Crystal & Symmetry & Theory & Bulk modulus [GPa] \\
\hline
monoclinic KHTe & P2$_1$/m & r²SCAN & 12 \\
monoclinic AgHg$_2$InTeSe$_3$ & Cm & PBEsol & 50 \\
monoclinic Ti$_2$TaMo$_3$ & P2/m & EAM (force field) & 185 \\
monoclinic Ga$_3$PAsSb & Cm & PET-OMat-S (machine-learned potential) & 57 \\